{"formula": "A15 PtV3", "sg": "Pm-3n", "case": "W on the Pt site, 1 in 8", "xc": "r2SCAN", "substitution energy [eV]": 1.2}
{"formula": "indium gallium aluminum nitride In4GaAlN6", "sg": "R3", "case": "Pb on the In site (site 2 of 2), 1 in 8", "xc": "PBEsol", "substitution energy [eV]": 1.8}
{"formula": "Mg-Y-Au compound MgYAu2", "sg": "Fm-3m", "case": "Ni on the Au site, 1 in 16", "xc": "OFR2", "remark": "doubtful: it includes the strain energy of another functional's geometry", "substitution energy [eV]": 1.3}
{"formula": "barium magnesium antimonide BaMg2Sb2", "sg": "C2/c", "case": "Te on the Sb site, 1 in 16", "xc": "BLYP", "remark": "doubtful: it includes the strain energy of another functional's geometry", "substitution energy [eV]": 0.1}
{"formula": "HfZrTa2Se8", "sg": "Cm", "case": "W substituting for Ta (site 2 of 2), 1 in 4", "xc": "HSE06", "remark": "doubtful: it includes the strain energy of another functional's geometry", "substitution energy [eV]": 1.7}
{"formula": "MoAl5", "sg": "P6322", "case": "Au substituting for Mo, 1 in 8", "xc": "r2SCAN+SOC", "remark": "doubtful: it includes the strain energy of another functional's geometry", "substitution energy [eV]": 1.7}
{"formula": "zirconium nickel antimonide Zr5NiSb3", "sg": "P6_3/mcm", "case": "Co on the Ni site, 1 in 4", "xc": "r2SCAN", "substitution energy [eV]": 0.6}
{"formula": "molybdenum tin sulfide Mo2SnS6", "sg": "P3m1", "case": "Fe on the Mo site (site 1 of 2), 1 in 8", "xc": "MACE-MPA-0 (machine-learned potential)", "remark": "doubtful: it includes the strain energy of another functional's geometry", "substitution energy [eV]": 2.4}
{"formula": "platinum silver telluride Pt4AgTe8", "sg": "I-4m2", "case": "P on the Te site (4-fold site), 1 in 16", "xc": "LAK", "remark": "doubtful: it includes the strain energy of another functional's geometry", "substitution energy [eV]": 0.2}
{"formula": "Ga2PSb", "sg": "P1", "case": "Al on the Ga site (site 4 of 6), 1 in 12", "xc": "optB88-vdW", "remark": "doubtful: it includes the strain energy of another functional's geometry", "substitution energy [eV]": -0.5}
{"formula": "tetragonal lead titanate", "case": "Re on the Pb site, 1 in 8", "xc": "HSE06", "remark": "doubtful: it includes the strain energy of another functional's geometry", "substitution energy [eV]": 3.5}
{"formula": "Al8C3N4", "sg": "R-3m", "case": "Mg on the Al site (next to 3 C), 1 in 24", "xc": "PET-OMAD-S (machine-learned potential)", "substitution energy [eV]": 2.9}
{"formula": "Mg-Zn-Ga compound Mg6ZnGa", "sg": "Fmmm", "case": "Au on the Mg site (next to 2 Ga, 8 Mg and 2 Zn), 1 in 24", "xc": "optB88-vdW", "remark": "doubtful: it includes the strain energy of another functional's geometry", "substitution energy [eV]": -1.0}
{"formula": "1T-TiS2", "sg": "P-3m1", "case": "F substituting for S, 1 in 18", "xc": "r2SCAN+rVV10", "substitution energy [eV]": -2.5}
{"formula": "monoclinic tungsten trioxide", "sg": "P2_1/c", "case": "Lu on the W site (site 2 of 2), 1 in 8", "xc": "TPSS", "remark": "doubtful: it includes the strain energy of another functional's geometry", "substitution energy [eV]": 2.9}
{"formula": "Cl2H4O2Sr", "sg": "C2/c", "case": "Se on the Cl site, 1 in 8", "xc": "PET-OMat-S+D3(BJ) (machine-learned potential)", "substitution energy [eV]": 3.4}
{"formula": "L12 Rh3V", "case": "Mn on the Rh site, 1 in 24", "xc": "MACE-MPA-0 (machine-learned potential)", "substitution energy [eV]": 0.2}
{"formula": "scandium hafnium telluride ScHfTe4", "sg": "P2/m", "case": "Ti on the Hf site, 1 in 4", "xc": "r2SCAN+SOC", "remark": "doubtful: it includes the strain energy of another functional's geometry", "substitution energy [eV]": 0.6}
{"formula": "tungsten iridium oxide WIrO6", "sg": "Fm-3m", "case": "Mo on the W site, 1 in 4", "xc": "BEEF-vdW", "remark": "doubtful: it includes the strain energy of another functional's geometry", "substitution energy [eV]": 0.8}
{"formula": "magnesium scandium titanium sulfide MgScTiS4", "sg": "Imma", "case": "Hf on the Ti site, 1 in 4", "xc": "r2SCAN", "substitution energy [eV]": -0.8}
{"formula": "B20 NiSi", "sg": "P213", "case": "W substituting for Si, 1 in 16", "xc": "r2SCAN", "substitution energy [eV]": 0.7}
{"formula": "yttrium ruthenium silver carbide Y2RuAgC", "sg": "P4/mmm", "case": "Cu on the Ag site, 1 in 6", "xc": "r2SCAN+SOC", "remark": "doubtful: it includes the strain energy of another functional's geometry", "substitution energy [eV]": 0.4}
{"formula": "aluminum hafnium zirconium carbide Al4HfZr2C6", "sg": "R3m", "case": "In on the Al site (site 2 of 4), 1 in 16", "xc": "mBEEF", "remark": "doubtful: it includes the strain energy of another functional's geometry", "substitution energy [eV]": 2.6}
{"formula": "GaIn3SSe3", "case": "Sn on the Ga site in a sheet, 1 in 4", "xc": "HSE06", "remark": "doubtful: it includes the strain energy of another functional's geometry", "substitution energy [eV]": 1.6}